| compound | space group | case | theory | remark | result |
|---|---|---|---|---|---|
| TiIrGe | Ima2 | - | DFT-PBEsol | - | shear modulus of elasticity 72 GPa; Young modulus 193 GPa |
| FeAlSi2 | Cmcm | - | DFT-PBEsol | - | magnetic moment per atom 0.00 μ_B/atom |
| CaMg2Ga4 | C2/c | - | DFT (r2SCAN) | - | magnetic moment per atom 0.00 μ_B/atom |
| Pd6Cu7 | P63/mmc | - | DFT (r2SCAN) | - | volumetric mass density 10.56 g cm⁻³; energy relative to competing phases 28 meV/atom; cohesive energy of the solid 4.08 eV/atom; DOS at EF 0.34 per eV per atom |
| Bi4O4Se3 | Amm2 | - | r²SCAN+rVV10 | - | volumetric mass density 8.78 g cm⁻³; energy relative to competing phases 55 meV/atom; cohesive energy of the solid 3.66 eV/atom |
| La7Ta3W4O30 | R3 | - | r²SCAN+rVV10 | - | volumetric mass density 7.88 g cm⁻³; energy relative to competing phases 9 meV/atom; cohesive energy of the solid 7.23 eV/atom |
| Bi2In3O8 | C2/m | - | DFT (r2SCAN) | - | shear modulus of elasticity 33 GPa; Young modulus 90 GPa |
| Zn7FeTa16N32 | P1 | - | DFT (r2SCAN) | the magnetic order is undecided | magnetic moment per atom 0.08 μ_B/atom |
| Pd3Te2 | Cmcm | (110) facet | RPBE | - | E_ads(H) from RPBE 0.02 eV; E_ads(S) from RPBE -0.263 eV; DFT-RPBE ΔΔE_ads(H − S) 0.28 eV |
| Co6C13O12S2 | Cc | - | r²SCAN+rVV10 | - | shear modulus of elasticity 5 GPa; Young modulus 13 GPa |
| YTa3N6 | P21/m | - | r²SCAN+rVV10 | - | equilibrium crystal shape (ECS) elongation 1; equilibrium morphology flatness 1.27; area fraction of the dominant facet family in the Wulff shape 29 %; Wulff-shape surface energy Σγ_hkl A_hkl/ΣA_hkl 1.728 J m-2; energy of formation for a particle 5 nanometres in size -1.290 eV/atom; sphericity of the Wulff shape 0.90 |
| Li2Mn(CO3)2 | Fdd2 | - | hybrid DFT (HSE06) | - | ΔEf -1.83 eV/atom |
| hexagonal NbSi2 | - | (11-21) facet | RPBE | - | E_ads(H) from RPBE -0.03 eV |
| Zn7FeTa8O28 | P1 | - | DFT (r2SCAN) | - | ΔEf -2.57 eV/atom |
| Sr3Ga2P4 | C2/c | - | DD-RSH-CAM with spin-orbit coupling | - | calculated minimum direct energy gap less the fundamental gap with the dielectric-dependent range-separated hybrid DD-RSH-CAM 0.08 eV |
| Hf5ZrN6 | C2/m | dilute Ni impurity | DFT (r2SCAN) | - | Ni solution enthalpy 0.73 eV; enthalpy of solution of Ni at saturation 0.86 eV; Ni solute misfit volume ΔV -0.8 Å3 |